DFT results

LAK on r2SCAN geometries gives an O atom (bonded to 2 In and 2 Zn; 3.98 Å from the defect) at interstitial H (charge -1; as H on metal; nearest metals In at 1.9 Å, In at 2.1 Å, In at 2.8 Å, In at 2.8 Å and Zn at 2.9 Å) in a-InGaZnO<sub>4</sub> at a low density of 4.75 g/cm³ (remark: such values missed their lab check; a learned potential made the glass; the structure isn't a minimum in HSE06; usually not the lowest form at this charge) a ¹⁷O NMR quadrupolar coupling parameter C_Q of 2.49 MHz. HSE06 on r2SCAN geometries predicts that an O atom (bonded to 1 Ga and 2 Zn; 3.33 Å from the defect) at interstitial H (charge -1; as H on metal; nearest metals In at 1.8 Å, Ga at 2.4 Å, Zn at 2.6 Å, Zn at 2.7 Å and Ga at 3.3 Å) in In-Ga-Zn oxide (amorphous, 1:1:4 metal atomic ratio) (remark: such values missed their lab check; a learned potential made the glass; usually not the lowest form at this charge) has a ¹⁷O NMR quadrupolar coupling parameter C_Q of 5.60 MHz. r²SCAN predicts that an O atom (bonded to 3 In and 1 Ga; 3.20 Å from the defect) at an O vacancy (charge 0; the missing O was bonded to 1 In and 2 Ga; nearest metals In at 1.7 Å, Ga at 1.8 Å, Ga at 2.5 Å, Ga at 3.3 Å and In at 3.4 Å) in amorphous In-Ga-O with In:Ga = 2:1 (remark: such values missed their lab check; a learned potential made the glass; includes a lasting rearrangement of the glass) has a ¹⁷O NMR quadrupolar coupling parameter C_Q of 3.25 MHz and an asymmetry η<sub>Q</sub> of the quadrupole coupling tensor of 0.72. HSE06 on r2SCAN geometries gives an O atom (bonded to 3 In; 3.04 Å from the defect) at interstitial H (charge -1; as H on metal; nearest metals Ga at 1.8 Å, In at 2.0 Å, Zn at 2.5 Å, In at 3.1 Å and Ga at 3.2 Å) in In-Ga-Zn oxide (amorphous, 2:1:1 metal atomic ratio) (remark: such values missed their lab check; a learned potential made the glass; usually not the lowest form at this charge) a ¹⁷O NMR quadrupolar coupling parameter C_Q of 5.60 MHz.